Calculated properties

ωB97M-V/SMD//B3LYP-D4 predicts that water-induced Si–C bond rupture in a low-κ organosilicate modeled as a Si(OH)₃-CH₃ cluster in aqueous solution (etchant at 1 mol/L, no additional explicit waters, direct adduct-free path) (remark: this method missed its lab check) has an electronic energy of the entrance-channel complex relative to the separated-reactant asymptote of -17.7 kJ/mol, an electronic energy of the transition state in which Si-O forms, Si-C breaks and one H is transferred, measured from the separated reactants of 180.1 kJ/mol and an electronic energy of the post-reaction complex with respect to the separated reactants of -98.6 kJ/mol.

r²SCAN ΔSCF on HSE06 geometries gives an Al atom (bonded to 1 O at 1.81 Å and 3 N at 1.89 to 1.91 Å; bonded to the added O; 1.7 Å into the Al0.25Ga0.75N from the interface at the N face (000-1) of Al0.25Ga0.75N) at an N dangling bond (backed by two Ga and one Al) with O in place of the N (charge 0; 1.2 Å into the Al0.25Ga0.75N from the interface at the N face (000-1) of Al0.25Ga0.75N) in a stack of Al2O3 on Al0.25Ga0.75N(0001) (remark: atoms' shifts narrowly missed their lab check; one small model of the interface; the glass has partly ordered; the frozen core made Al's shifts 12% off in test molecules) an Al 2p core-level shift (CLS) referenced to the same atom in the defect-free cell of 0.24 eV.

r²SCAN predicts that the Sc-Y pair (ScAl–YAl) in wurtzite aluminum nitride [No. 186] (energetically preferred configuration in each charge state) (remark: not checked against measurements) has an Ω_rel at q = 0 of 19.4 Å3, a rate of change of formation energy with (001) in-plane biaxial tensile strain at charge 0 of -498 meV/%, a strain derivative of the defect formation energy for uniaxial stress along [100] (tensile strain positive), charge state 0, minimum over defect orientations of -181 meV/% and a highest slope of formation energy vs. tensile strain among defect orientations, uniaxial stress along [100], charge 0 of -176 meV/%.

RPBE//rev-vdW-DF2 predicts that the CCH₂CHCCCHCHC* + O* → CCHCHCCCHCHC* + OH* step on the (100) surface of Ir (remark: not checked against measurements) has a reaction energy at infinite separation of the adsorbed species of -0.13 eV.

harmonic transition-state theory on rev-vdW-DF2 gives the reaction MoH2Cp2* → MoHCp2* + H* on Mo(321) precovered with 10.8 NH per nm² (A = 1.67 nm²) (remark: this method missed its lab check on clean surfaces' barriers; a pose with a barely broken bond is lower; an adsorbed state may be short-lived; no saddle, as the path falls straight to the products; may be too fast, as any rise to the separated fragments isn't counted) a log10 of the forward rate constant in s⁻¹ at 200 °C of 11.3, a log10 of the forward rate constant in s⁻¹ at 300 °C of 11.3 and a log10 of the forward rate constant in s⁻¹ at 400 °C of 11.3.

LC-ωPBE-D3(BJ)/SMD//B3LYP-D4 predicts that the aqueous cleavage of the Sn-O bond of Sn(OH)2F-OSn(OH)3 (a cluster model of SnO2) by HF (3 further explicit waters, etchant at 1 mol/L, a path on which the metal first binds the new group) (remark: this method missed its lab check; includes the metal's uptake of water; the metal may hold too few waters; forms with a further bridge, which can be much lower, were left out) has a Gibbs energy with respect to the infinitely separated reactants of the intermediate with the bond intact and a new group other than water coordinated to the metal at 25 °C of -130.3 kJ/mol and a ΔG(TS2, Sn–O cleavage + H transfer) vs. separated reactants at 25 °C of -74.6 kJ/mol.

PBEsol on HSE06 geometries predicts that the F-Hf pair (FO–HfSi) in alpha-quartz silica [No. 154] (charge 0, spin 1/2, about C1 symmetry, nucleus: Si with 3 O at 1.61 to 1.62 Å, with the most spin) (remark: this charge is never the stable one; the isotropic part lacks core polarization) has a Si-29 contact hyperfine constant of -709 MHz and an A_dip(²⁹Si) (A∥ = A_iso + 2A_dip) of -38.2 MHz.

r²SCAN+rVV10 on rescaled r²SCAN geometries predicts that Cl in an interstitial position (Clᵢ) in orthorhombic ZrSi₂ (zirconium disilicide) [No. 63] (alternative low-energy site, Cl kicks out a host Si atom and occupies its site, coordinated by 2 Zr and 7 Si, 0.58 Å from the nearest ideal Si position, with host Si displaced off-lattice) (remark: not checked against measurements) has a relative energy E_rel with respect to the site most favoured by r2SCAN (Cl with 2 Zr and 7 Si neighbours, host Si pushed off its lattice site, no zero-point correction) of 0.03 eV.

HSE06 on r²SCAN geometries predicts that an In atom (bonded to 6 O; 3.55 Å from the defect) at an O vacancy (charge +2; the missing O was bonded to 1 Ga and 3 Zn; nearest metals Zn at 2.2 Å, Ga at 2.2 Å, Zn at 2.2 Å, Zn at 2.6 Å and Ga at 3.2 Å) in In-Ga-Zn oxide (amorphous, 2:1:3 metal atomic ratio) (remark: such values missed their lab check, which had only other elements; a learned potential made the glass; includes a lasting rearrangement of the glass) has a ¹¹⁵In NMR quadrupolar coupling parameter C_Q of 207 MHz.

G0W0@ωB97X-D3(BJ)//ωB97X-D3(BJ) predicts that gaseous Ir(hfac)(CO)2 (name: dicarbonyl(hexafluoroacetylacetonato)iridium) (remark: not checked against measurements) has an ionization energy of occupied level 1, counted from the highest, degenerate levels grouped of 8.9 eV, an ionization energy of occupied level 2, counted from the highest, degenerate levels grouped of 9.6 eV, an ionization energy of occupied level 3, counted from the highest, degenerate levels grouped of 9.8 eV, an ionization energy of occupied level 4, counted from the highest, degenerate levels grouped of 10.6 eV, an ionization energy of occupied level 5, counted from the highest, degenerate levels grouped of 10.8 eV and an ionization energy of occupied level 6, counted from the highest, degenerate levels grouped of 11.9 eV.

ωB97X-D3(BJ) predicts that the reactant complex of the gas-phase protolysis Nb((CH3)3CN)(N(CH3)2)3 + (CH3)3CNH2 → Nb((CH3)3CNH)((CH3)3CN)(N(CH3)2)2 + HN(CH3)2 (singlet state) has a distance between the Nb and N atoms whose bond is broken in the reaction of 2.03 angstrom, a Nb-N Mayer bond order (bond broken by the reaction) of 0.80, a distance between the H and N atoms whose bond is broken in the reaction of 1.02 angstrom, a H-N Mayer bond order (bond broken by the reaction) of 0.93, a Nb-N internuclear distance for the bond formed in going from reactants to products of 2.45 angstrom and a Nb-N MBO (bond formed on reaction) of 0.30.

HSE06 on r²SCAN geometries predicts that Co substituting for Ga at an a-type threading edge dislocation (TED) in hexagonal GaN (gallium nitride) [No. 186] (Burgers vector 1/3⟨11-20⟩, line along [0001], glide plane (1-100), core structure: 8 ring, one defect per 10.4 Å of line) (remark: not checked against measurements) has a ground-state charge of the core-segregated defect with EF at the middle of the band gap of -1 e, a most stable charge state in the bulk with the Fermi level at mid-gap of -1 e, an ε(0/-1) − E_VBM,bulk at the core of 1.52 eV, a bulk defect level (+1/0) above Ev of 0.08 eV and a bulk defect level (0/-1) above Ev of 1.48 eV.

HSE06 gives interstitial O near the interface of SiO2 on the polar faces of 4H-SiC (0.6 Å into the amorphous SiO2 from interface 2, the C face, (000-1), of 4H-SiC against SiO2, bonded to 2 Si at charge 0, bonded to 2 Si at charge -2) (remark: one site in one model; a metastable level; includes a wider rearrangement of the stack; its rebonding leaves an atom further out short of a bond; the defect moves or rebonds away from this site; not converged with the cell's size; this method missed its lab check) a fixed-geometry -1 → -2 level above the valence-band edge of 4H-SiC of 3.14 eV, a relaxation energy after the vertical transition from charge -1 to -2 of 0.61 eV and an offset ΔQ of the potential energy minima in the configuration coordinate diagram, -1/-2 of 2.3 amu^½ Å.

HSE06-D3//r²SCAN+rVV10 predicts that CoCp2 adsorbed on fluorinated β-Ga2O3(010), with 2.9 terminal F and 8.7 bridging F per nm² (undissociated, 0.73 molecules/nm²) (remark: not checked against measurements; the surface is metastable, as it has a lower form; a bond of the surface opens) has an adsorption energy (negative if bound) of -1.80 eV.

LAK ΔSCF on r²SCAN geometries gives a Hf atom (bonded to 6 O at 2.06 to 2.36 Å and 1 N at 2.51 Å; 2.6 Å from the defect's centre; 2.9 Å into the amorphous HfO2 from the electrode's outer plane) at H on O's site (1.9 Å into the amorphous HfO2 from the electrode's outer plane) in a stack of amorphous HfO₂ sandwiched between TaN(001) electrodes with 4.8 additional O atoms/nm² (remark: atoms' shifts narrowly missed their lab check; one small model of the interface; the stack has a lower, rebuilt form; includes a wider rearrangement of the stack; atoms move off their sites; without the defect, a final state screened by an electron from the metal, up to 1 eV under the poorly screened one; the frozen core made Hf's shifts 21% too large in test molecules) a Hf 4f core-level shift (CLS) referenced to the same atom in the defect-free cell of 0.15 eV.

r²SCAN predicts that Al at the Σ5 (310)/[001] symmetric tilt GB in body-centred cubic W (W-site substitution at the loosest site, GB area per solute 0.79 nm²) (remark: this method missed its lab check) has a segregation energy relative to a substitutional site in bulk W (negative = favorable segregation) of -0.06 eV.